With GAM, we obtain for a Ti substitutional on Ta (TiTa) in rhombohedral TaWMoP3 (#146) (1 in 4) an energy of substitution of -0.41 eV.

With rVV10, we obtain for a nanosheet of triclinic CrGe2F6 (#2) (2 layers) a conduction-band effective mass of 4.07 mₑ.

Calculations on cubic AuSb (1 1 0) (#225) (8.0 Å film) with DFT (PBEsol) yield a surface energy σ of 0.71 J/m^2.

With SevenNet-l3i5 (machine-learned potential), we obtain for orthorhombic GaB2P3 (1 0 0) (#44) (8.4 Å film) a surface energy σ of 0.99 J/m^2.

With hybrid DFT (HSE06), we obtain for Co substituting for Cu (5-fold site) in La2PdCu3Zn4 (P-4m2) (1 in 12) a mean density of states in a window of roughly ±0.4 eV centred on E_F of 0.563 states/eV per atom.

Calculations on the neutral Si vacancy (VSi) (next to 2 Ir, 5 Ni and 6 Si) in rhombohedral IrNi3Si4 (#146) (32-atom cell, from the pure elements) with hybrid DFT (HSE06) (remark: doubtful: it includes the strain energy of another functional's geometry) yield a formation enthalpy of -0.19 eV.

With optB86b-vdW, we obtain for rhombohedral BaZrP2 (11-20) (#166) (9.8 Å film) (remark: doubtful: it includes the strain energy of another functional's geometry) a surface energy σ of 1.06 J/m^2.

Calculations on tetragonal TiPtO4 (#109) with MACE-MPA-0+D3(BJ) (machine-learned potential) yield a bulk modulus B_0 of 221 GPa.

With r²SCAN+rVV10, we obtain for a Pt substitutional on Ni (PtNi) in cubic Ni2As (#225) (1 in 16) a mean density of states in a window of roughly ±0.4 eV centred on E_F of 0.774 states/eV per atom.

Calculations on a nanosheet of monoclinic gallium(I) chloride (#12) (4 layers) with DFT-LDA yield a conduction-band effective mass of 0.49 mₑ.

Calculations on a vanadium substitutional on Ga (site 2 of 2) in γ-gallium monoselenide (25% V) with DFT-LDA (remark: doubtful: the moment doesn't fit the electron count, so bands are partly filled on this k-mesh) yield a net μ_spin per cell of 2.174 Bohr magnetons and a maximum atom-resolved spin moment of 2.492 Bohr magnetons.

With LAK, we obtain for monoclinic Mg3HfTiMnN6 (#5) a net magnetic moment μ of 0.25 Bohr magnetons per atom.

Calculations on tetragonal Nb3Ru4Cu (1 0 0) (#139) (4.4 Å film) with DFT (r2SCAN) yield a surface energy σ of 2.34 J/m^2.

With DFT (r2SCAN), we obtain for cubic MnCo2In (#225) (remark: doubtful) a μ_orb of the most magnetic element of 0.011 Bohr magnetons.

Calculations on a neutral Se-on-S antisite (site 2 of 2) in TiSn3S2Se6 (P3m1) (36-atom cell, from the pure elements) with MACE-MPA-0+D3(BJ) (machine-learned potential) yield a formation enthalpy of 0.22 eV.

Calculations on Hf2VPd2Ni2As4 (Pm) with DFT (PBEsol) yield a mean density of states in a window of roughly ±0.4 eV centred on E_F of 0.458 states/eV per atom, a spin polarisation in the vicinity of the Fermi level of 21.77 % and a maximum atom-resolved spin moment of 0.908 Bohr magnetons.

With DFT-LDA, we obtain for rhombohedral MgSc4PdCu2 (11-20) (#166) (4.7 Å film) a WF of 2.94 eV.

Calculations on orthorhombic Mg8Ru4Al3In (#44) with DFT (PBEsol) yield a cell volume per atom of 17.8 Å3/atom.

With DFT (r2SCAN), we obtain for Sb substituting for Se in CsHSe (R3m) (1 in 16) a lattice constant a of 5.726 Å, a lattice parameter c of 10.98 Å, a mean distance between the dopant and the closest atom of 1.727 Å and a ΔV/V (per-atom volumes) of 1.303 %.

With DFT-LDA, we obtain for trigonal SrMg2As2 (#164) (remark: doubtful: it includes the strain energy of another functional's geometry) an E_form of -0.99 eV/atom.

With PET-MAD-S 1.6 (machine-learned potential), we obtain for triclinic Mg2Pt3Pd8 (#2) a cell volume per atom of 15.1 Å3/atom.

With r²SCAN+rVV10, we obtain for the (100) surface of K2LiScCl6 (I4/m) (6.9 Å film) an ionization potential of 6.74 eV.

With r²SCAN0, we obtain for monoclinic Ca4Zn2Cd2As3P (#6) a calculated band-gap energy of 1.89 eV.

With DFT (PBEsol), we obtain for the (001) surface of Rh5Pt4 (I4/mmm) (3.8 Å film) a surface energy σ of 2.56 J/m^2.

Calculations on the neutral Y vacancy (VY) in orthorhombic YCu3Ga2 (#65) (36-atom cell, from the pure elements) with BEEF-vdW (remark: doubtful: it includes the strain energy of another functional's geometry) yield a formation enthalpy of 3.32 eV.

Calculations on the neutral Br vacancy (VBr) in monoclinic BaO6Br2 (#15) (36-atom cell) with r²SCAN+rVV10 (remark: doubtful: it relaxed to a cell whose proportions differ from the given one's by over 8%) yield a net μ_spin per cell of 1 Bohr magnetons and a maximum atom-resolved spin moment of 0.335 Bohr magnetons.

Calculations on trigonal Mg2CdHgSe4 (11-20) (#156) (10.7 Å film) with DFT (r2SCAN) yield a calculated band-gap energy of 1.74 eV.

Calculations on orthorhombic VGaO3 (#63) with DFT (r2SCAN) (remark: not the ground state) yield a net magnetic moment μ of 0.40 Bohr magnetons per atom.

Calculations on the (110) surface of ScTi2Fe3 (P4/mmm) (12.5 Å film) with optPBE-vdW (remark: doubtful: it includes the strain energy of another functional's geometry) yield a surface energy σ of 2.46 J/m^2.

Calculations on orthorhombic RhAuCu14 (#38) with vdW-DF-C09 yield a mean density of states in a window of roughly ±0.4 eV centred on E_F of 0.383 states/eV per atom.

With DFT (PBEsol), we obtain for monoclinic BaAgCrTe3 (0 0 1) (#11) (9.5 Å film) a surface energy σ of 0.41 J/m^2.

With SCAN+rVV10, we obtain for trigonal Ti6CO2 (#162) a mean density of states in a window of roughly ±0.4 eV centred on E_F of 0.758 states/eV per atom.